First-principles data

orthorhombic Cu2SrGeSe4 (Ama2, orthorhombic), Bi(Ge), on 1 of 4 sublattice sites by r2SCAN -> ΔE_sub 1.11 eV
monoclinic PtNiLa2O6 (P2_1/c, monoclinic), (0 1 0) surface, film 11.3 angstroms in thickness by HSE12s -> largest local magnetic moment (spin contribution) 1.720 μ_B